Simulation summary

TaN (space group P-6m2), free-standing 1.88 nm thick (0001) film, 13 atomic layers, both faces Ta-terminated by RPBE on rescaled r²SCAN geometries (remark: this method missed its lab check on elements' work functions) -> work function 4.95 eV
ruthenium (101̄1) surface with adsorbed CHC, 0.93 nm² cell by rev-vdW-DF2 -> work function (7.6 per nm²) 3.92 eV, mean Bader charge per adsorbate (7.6 per nm²) -0.60 e, work function (8.6 per nm²) 3.61 eV, mean Bader charge per adsorbate (8.6 per nm²) -0.59 e, work function (9.7 per nm²) 3.85 eV, mean Bader charge per adsorbate (9.7 per nm²) -0.55 e
pseudomorphic Ir film on the bare Ti-terminated TiN(111) surface, 3 monolayers by r²SCAN+rVV10 (remark: the slab's magnetism may be an artefact) -> work function 5.38 eV, shortest distance from the first layer to substrate Ti 2.67 Å, Bader charge per atom of the first layer -0.72 e, magnitude of the top layer's Hirshfeld spin moment per atom 0.79 μB, top layer's d-band centre relative to the Fermi level -1.96 eV
hexagonal MoP (space group P6̄m2), freestanding 1.12 nm (101̄0) film, 8 atomic layers, unlike faces with the top one P-terminated, with 9.7 H atoms/nm² adsorbed in an ordered layer on the top face by PBEsol on rescaled r²SCAN geometries (remark: this method missed its lab check on elements' work functions) -> work function (mean of the top and bottom faces) 4.26 eV
Si-terminated ZrSi₂(021) surface with an adsorbed CH₃O layer (lattice constants c < a < b), 0.92 nm² cell by rev-vdW-DF2 (remark: the surface itself rearranges) -> work function (9.8 per nm²) 2.70 eV, mean Bader charge per adsorbate (9.8 per nm²) -0.83 e, work function (10.9 per nm²) 2.56 eV, mean Bader charge per adsorbate (10.9 per nm²) -0.83 e
initially bare TiN(100), after replacing 5.6 N per nm² by 2 O each, 0.71 nm² cell by rev-vdW-DF2//r²SCAN+rVV10 (remark: a rebuilt layer, which a real surface needn't reach) -> work function 4.64 eV, change in work function from the unmodified surface 1.46 eV
adlayer of MoCp on Mo(321), 1.11 nm² cell by rev-vdW-DF2 -> work function (3.6 per nm²) 3.51 eV, mean Bader charge per adsorbate (3.6 per nm²) -0.39 e, work function (4.5 per nm²) 3.67 eV, mean Bader charge per adsorbate (4.5 per nm²) -0.40 e, work function (6.3 per nm²) 3.85 eV, mean Bader charge per adsorbate (6.3 per nm²) -0.26 e
an adlayer of BH on Cu(111), 0.9 nm² cell by rev-vdW-DF2 (remark: lies above a mixture of thinner and denser layers in rev-vdW-DF2) -> work function (4.4 per nm²) 5.38 eV, mean Bader charge per adsorbate (4.4 per nm²) -0.13 e, work function (8.9 per nm²) 5.52 eV, mean Bader charge per adsorbate (8.9 per nm²) -0.12 e, work function (13.3 per nm²) 5.23 eV, mean Bader charge per adsorbate (13.3 per nm²) -0.10 e